First-principles data

amorphous-like RuO$_2$ layer on Ru(0001) with 3.8 surface OH per nm² (modelling Ru's native oxide), reaction Ru(chd)(CO)3 → Ru(chd)(CO)2* + CO (Ru(chd)(CO)3 = tricarbonyl(1,3-cyclohexadiene)ruthenium), 1.57 nm² supercell by r²SCAN+rVV10 (remark: not checked against measurements; one patch of a glass that a learned potential made; other bonds change too) => reaction energy (from the separated reactants to the adsorbed products) -0.56 eV, reaction energy (from the separated reactants to the separated products) -0.42 eV, desorption energy of the gaseous product 0.14 eV
clean TiN (100) facet, reaction AlH3(NMe3) → AlH3* + NMe3* (AlH3(NMe3) = trihydrido(trimethylamine)aluminium), 1.16 nm² supercell by r²SCAN+rVV10 (remark: its electronic state is in doubt; the saddle may be that of another motion) => Al-N distance at the transition state (a bond that the reaction breaks) 3.69 Å, lower bound on the transition state's imaginary frequency 53 cm-1, zero-point correction to the transition-state energy (relative to the separated reactants) 0.00 eV
clean (110) facet of Mo, reaction InCp → In* + C5H5* (InCp = (cyclopentadienyl)indium) at a full inhibitor layer of butanethiol (bound by BuSH → C4H9S* + ½ H2; 5.9 per nm²), 10 Pa gas pressure, 1.54 nm² cell by transition-state theory on rev-vdW-DF2//r²SCAN+rVV10 (remark: not checked against measurements; a higher saddle may lie on the way; from a constrained structure, not a true saddle; other bonds change too; the inhibitors move aside, over an unknown barrier; the top may be a constrained point on the way into the layer; with estimated vibrations) => log10 of the rate constant of the reaction from the adsorbed state in s⁻¹ (250 °C) -11.2
clean (111) facet of Cu, reaction HfCp2Me2 → HfC11H13* + CH3* (HfCp2Me2 = bis(cyclopentadienyl)dimethylhafnium) at a full inhibitor layer of acetic acid (bound by AcOH → C2H3O2* + ½ H2; 6.7 per nm²), less one molecule per cell,, 10 Pa gas pressure, 1.48 nm² cell by transition-state theory on r²SCAN+rVV10 (remark: not checked against measurements; an unconfirmed saddle; the inhibitors move aside, over an unknown barrier; with estimated vibrations) => log10 of the net rate per site in s⁻¹, ignoring competing reactions (150 °C) -18.0, log10 of the net rate per site in s⁻¹, ignoring competing reactions (250 °C) -14.9, log10 of the net rate per site in s⁻¹, ignoring competing reactions (350 °C) -12.8
bare W(110), MoF6 adsorbed on a full inhibitor layer of butylphosphonic acid (bound by BuPO3H2 → PC4H10O3* + ½ H2; 5.4 per nm²), less one molecule per cell,, 1.48 nm² cell by r²SCAN+rVV10 (remark: the reference layer relaxed to a lower form) => shortest distance from the molecule's F to an inhibitor's H 1.40 Å, shortest distance from the molecule's F to the surface's W 2.11 Å, height of the precursor's Mo above the undisturbed layer's top heavy atom -4.0 Å, net Bader charge of the adsorbed molecule -1.81 e
amorphous Si$_3$N$_4$ with surface densities of 4.3 NH$_2$ and 4.3 NH per nm², bis(ethylcyclopentadienyl)ruthenium adsorbed on a full inhibitor layer of 1,2-ethanedithiol (bound by ethanedithiol + NH2* → C2H5S2* + NH3; 3.4 per nm²), less one molecule per cell,, 1.16 nm² supercell by transition-state theory on r²SCAN+rVV10 (remark: not checked against measurements; one patch of a glass that a learned potential made; the reference layer relaxed to a lower form; the slab has a lower form; with estimated vibrations) => Arrhenius activation energy of molecular desorption (250 °C) 0.72 eV, log10 of the prefactor of molecular desorption in s⁻¹ (250 °C) 18.2, log10 of the rate constant of molecular desorption in s⁻¹ (150 °C) 9.7, log10 of the rate constant of molecular desorption in s⁻¹ (250 °C) 11.3, log10 of the rate constant of molecular desorption in s⁻¹ (350 °C) 12.4
Si-OH/Ge-H-terminated Si$_{0.5}$Ge$_{0.5}$(100), every dimer having OH on its Si and H on its Ge, on alternate sides of the row, reaction O-H* + Ru(tmm)(CO)3 → O-Ru(CO)3(tmm·H)* (Ru(tmm)(CO)3 = tricarbonyl(trimethylenemethane)ruthenium) at a full inhibitor layer of (dimethylamino)trimethylsilane (bound by SiMe3(NMe2) + H* → SiC3H9* + C2H7N; 3.3 per nm²), less one molecule per cell,, 1.22 nm² supercell by r²SCAN+rVV10 (remark: one random arrangement of the alloy) => reacting H-C distance at the transition state 1.23 Å, reacting Ru-O distance at the transition state 2.86 Å, reacting O-H distance at the transition state 1.49 Å, reacting Ru-C distance at the transition state 2.66 Å
methylated amorphous SiO2 (a model of SiOCH), with 2.8 Si-CH3 and 1.4 OH per nm², carrying the product of O-H* + Mo(MeCp)(CO)2(NO) → O-Mo(CO)2(NO)* + MeCpH, reaction Mo(CO)2(NO)* + H2 → MoH(CO)2(NO)* + H* (with that H on an atom that held the fragment), 10 Pa gas pressure, 1.45 nm² cell by transition-state theory on HSE06-D3(BJ)//r²SCAN+rVV10 (remark: not checked against measurements; one patch of a glass that a learned potential made; the product can fall back, so it assumes a further step that takes 1 s; the slab may have a lower form; with estimated vibrations) => log10 of the net rate per site in s⁻¹, ignoring competing reactions (150 °C) -19.7, log10 of the net rate per site in s⁻¹, ignoring competing reactions (250 °C) -18.1, log10 of the net rate per site in s⁻¹, ignoring competing reactions (350 °C) -17.1, log10 of the net rate per site in s⁻¹, ignoring competing reactions (450 °C) -16.3
bare Co(0001), trimethoxy(propyl)silane adsorbed, 1.47 nm² cell by transition-state theory on rev-vdW-DF2//r²SCAN+rVV10 (remark: this method missed its lab check on desorption) => Arrhenius activation energy of molecular desorption (250 °C) 1.08 eV, log10 of the rate constant of molecular desorption in s⁻¹ (150 °C) 6.9, log10 of the rate constant of molecular desorption in s⁻¹ (250 °C) 9.4, log10 of the rate constant of molecular desorption in s⁻¹ (350 °C) 11.1, log10 of the rate constant of molecular desorption in s⁻¹ (450 °C) 12.3
AlN(0001), with NH2 on three in four of the top Al atoms and NH3 on the rest, carrying the product of N-H* + RuCp2 → N-Ru(C5H5)* + CpH, reaction Ru(C5H5)* + H2 → RuH* + CpH, 1.00 nm² supercell by rev-vdW-DF2//r²SCAN+rVV10 (remark: not checked against measurements; a structure isn't fully relaxed; an approximate top, which may be no true saddle; the polar slab has an unscreened field; the reference surface relaxed to a lower form; the saddle covers only part of the step) => activation barrier (from the adsorbed state) 1.66 eV, transition-state energy (relative to the separated reactants) 1.58 eV
clean CoSi$_2$(111) terminated by a Si-Co-Si trilayer, tetrakis(dimethylamido)hafnium adsorbed on a full inhibitor layer of butanethiol (bound by BuSH → C4H9S* + H*; 3.6 per nm²), 1.10 nm² supercell by r²SCAN+rVV10 (remark: not checked against measurements) => molecular adsorption energy (negative if bound) -0.85 eV
a-HfO$_2$ slab with 6.7 surface OH per nm², (cyclopentadienyl)trimethoxohafnium adsorbed on a full inhibitor layer of acetylacetone (enol) (bound by Hacac + OH* → C5H7O2* + H2O; 3.3 per nm²), less one molecule per cell,, 1.19 nm² supercell by rev-vdW-DF2//r²SCAN+rVV10 (remark: not checked against measurements; one patch of a glass that a learned potential made) => molecular adsorption energy (negative if bound) -0.71 eV
bare Ru(0001), reaction Si(OH)(OtBu)3 → C12H27O4Si* + H* (by O-H scission; Si(OH)(OtBu)3 = tris(tert-butoxy)(hydroxy)silane) at a full inhibitor layer of butanethiol (bound by BuSH → C4H9S* + ½ H2; 5.7 per nm²), 1.57 nm² cell by r²SCAN+rVV10 (remark: not checked against measurements; a surface atom is drawn up, over an unknown barrier; from a constrained structure, not a true saddle) => transition-state energy (relative to the separated reactants) 6.88 eV, activation barrier (from the adsorbed state) 7.63 eV, shift of the transition-state energy by the inhibitor (inhibited less uninhibited surface, each at its best site) 8.20 eV
a-Ta$_2$O$_5$ slab with 4.7 surface OH per nm², reaction O-H* + MoCp2H2 → O-MoH(C5H5)2* + H2 (MoCp2H2 = bis(cyclopentadienyl)dihydridomolybdenum), 10 Pa gas pressure, 1.27 nm² cell by transition-state theory on optB88-vdW//r²SCAN+rVV10 (remark: r2SCAN+rVV10 missed its lab check on sticking probabilities; a lower path may exist; a structure isn't fully relaxed; one patch of a glass that a learned potential made; the slab has a lower form) => Arrhenius activation energy of the reaction from the adsorbed state (250 °C) 1.30 eV, log10 of the rate constant of the reaction from the adsorbed state in s⁻¹ (250 °C) 0.4, log10 of the reverse rate constant in s⁻¹ (250 °C) -1.0, log10 of the reaction probability per collision (250 °C) -4.5
clean (111) facet of Ir, MoCl5 adsorbed on a full inhibitor layer of aniline (bound by aniline → aniline*; 1.3 per nm²), 1.59 nm² supercell by transition-state theory on optB88-vdW//r²SCAN+rVV10 (remark: not checked against measurements; with estimated vibrations) => Arrhenius activation energy of molecular desorption (400 °C) 3.75 eV, log10 of the rate constant of molecular desorption in s⁻¹ (250 °C) -17.0, log10 of the rate constant of molecular desorption in s⁻¹ (400 °C) -9.0, log10 of the rate constant of molecular desorption in s⁻¹ (550 °C) -3.9
Mo native oxide, modeled as a-MoO$_3$ with 4.1 OH/nm², reaction C6H11* + H2 → C6H12 + H* at a full inhibitor layer of 3-hexyne (bound by hexyne + H* → C6H11*; 2.7 per nm²), 10 Pa gas pressure, 1.46 nm² cell by transition-state theory on HSE06-D3(BJ)//r²SCAN+rVV10 (remark: r2SCAN+rVV10 missed its lab check on layers' densities and losses; one patch of a glass that a learned potential made; the loss may only thin the layer) => log10 of the net rate per site in s⁻¹, ignoring competing reactions (150 °C) -16.6, log10 of the net rate per site in s⁻¹, ignoring competing reactions (250 °C) -12.7, log10 of the net rate per site in s⁻¹, ignoring competing reactions (350 °C) -10.1, log10 of the net rate per site in s⁻¹, ignoring competing reactions (450 °C) -8.2
OH-terminated hexagonal La$_2$O$_3$(0001) at a coverage of 10.0 OH nm⁻², reaction [C6H6N]* + HfCl4 → Cl* + [C6H6N]HfCl3 at a full inhibitor layer of aniline (bound by aniline + OH* → C6H6N* + H2O; 3.3 per nm²), 10 Pa gas pressure, 1.20 nm² cell by transition-state theory on r²SCAN+rVV10 (remark: not checked against measurements; from a constrained structure, not a true saddle; in the adsorbed product the ligand only bridges to the surface; other bonds change too; the constraint may raise the top; the products lie above the transition state; the slab has a lower form; the surface has many forms, and lower ones may exist; with estimated vibrations) => log10 of the net rate per site in s⁻¹, ignoring competing reactions (150 °C) 2.8, log10 of the net rate per site in s⁻¹, ignoring competing reactions (250 °C) 1.9, log10 of the net rate per site in s⁻¹, ignoring competing reactions (350 °C) 1.2
clean Cu(111) compared with amorphous SiO$_2$ with an OH density of 4.1 nm⁻², initial uptake of bis(hexafluoroacetylacetonato)copper with no inhibitor, 10 Pa precursor partial pressure by transition-state theory on r²SCAN+rVV10 (no better than guessing on published processes) (remark: this method missed its lab check on sticking probabilities; first steps on ideal surfaces, not a film's selectivity; one patch of a glass that a learned potential made; the slab has a lower form; this approach missed its lab check on selectivity; uptake on Cu(111) may be too high) => log10 of the uptake rate on Cu(111) over that on SiO2 (250 °C) 2.9, log10 of the uptake rate on Cu(111) over that on SiO2 (350 °C) 2.6
bare Pnma-NiSi(010) (b < a, c), reaction Hf(NMe2)4 → C8H23HfN4* + H* (by C-H scission; Hf(NMe2)4 = tetrakis(dimethylamido)hafnium) at a full inhibitor layer of butanethiol (bound by BuSH → C4H9S* + H*; 4.4 per nm²), 1.13 nm² supercell by optB88-vdW//r²SCAN+rVV10 (remark: not checked against measurements; crowded by its periodic images; the slab has a lower form) => activation barrier (from the adsorbed state) 2.64 eV
uncovered WC(0001) terminated by W, tricarbonyl(trimethylenemethane)ruthenium adsorbed on a full inhibitor layer of aniline (bound by aniline → C6H6N* + ½ H2; 3.4 per nm²), less one molecule per cell,, 0.88 nm² supercell by r²SCAN+rVV10 (remark: not checked against measurements; the layer has a lower form) => molecular adsorption energy (negative if bound) -1.76 eV
a-Al$_2$O$_3$ slab with 7.2 surface OH per nm², reaction [C6H6N]* + WOCl4 → Cl* + [C6H6N]WOCl3 at a full inhibitor layer of aniline (bound by aniline + OH* → C6H6N* + H2O; 4.5 per nm²), less one molecule per cell,, 10 Pa gas pressure, 1.11 nm² cell by transition-state theory on optB88-vdW//r²SCAN+rVV10 (remark: not checked against measurements; from a constrained structure, not a true saddle; one patch of a glass that a learned potential made; the slab has a lower form; with estimated vibrations) => Arrhenius activation energy of the reaction from the adsorbed state (400 °C) 1.02 eV, log10 of the rate constant of the reaction from the adsorbed state in s⁻¹ (400 °C) 5.6, log10 of the reaction probability per collision (400 °C) -5.7
clean (111) facet of Pt, tetrakis(dimethylamido)hafnium adsorbed on a full inhibitor layer of butylphosphonic acid (bound by BuPO3H2 → PC4H10O3* + ½ H2; 4.8 per nm²), less one molecule per cell,, 1.67 nm² supercell by transition-state theory on optB88-vdW//r²SCAN+rVV10 (remark: not checked against measurements; the reference layer relaxed to a lower form; with estimated vibrations) => Arrhenius activation energy of molecular desorption (250 °C) 1.54 eV, log10 of the rate constant of molecular desorption in s⁻¹ (150 °C) 4.6, log10 of the rate constant of molecular desorption in s⁻¹ (250 °C) 8.1, log10 of the rate constant of molecular desorption in s⁻¹ (350 °C) 10.5
θ-TaN(0001), with a full layer of NH in the places of the next N, reaction N-H* + MoO2Cl2 → N-MoO2Cl* + HCl, 10 Pa gas pressure, 0.89 nm² cell by transition-state theory on r²SCAN+rVV10 (remark: this method missed its lab check on sticking probabilities; a structure isn't fully relaxed; crowded by its periodic images; its electronic state is in doubt; the adsorbed molecule is an ion; with estimated vibrations) => log10 of the net rate per site in s⁻¹, ignoring competing reactions (150 °C) -2.1, log10 of the net rate per site in s⁻¹, ignoring competing reactions (250 °C) -1.8, log10 of the net rate per site in s⁻¹, ignoring competing reactions (350 °C) -1.5, log10 of the net rate per site in s⁻¹, ignoring competing reactions (450 °C) -1.4
model native oxide of copper, Cu$_2$O(100) with 5.6 bridging OH per nm², holding the surface product of O-H* + WCl$_5$ → O-WCl$_4$* + HCl, reaction WCl4* + H2 → WHCl3* + HCl, 10 Pa gas pressure, 1.43 nm² cell by transition-state theory on rev-vdW-DF2//r²SCAN+rVV10 (remark: not checked against measurements) => Arrhenius activation energy of the reaction from the adsorbed state (250 °C) 1.15 eV, log10 of the rate constant of the reaction from the adsorbed state in s⁻¹ (250 °C) 2.1, log10 of the reverse rate constant in s⁻¹ (250 °C) 9.5, Arrhenius activation energy of desorption of the gaseous product (250 °C) 0.32 eV, log10 of the rate constant of desorption of the gaseous product in s⁻¹ (250 °C) 11.7, log10 of the reaction probability per collision (250 °C) -14.1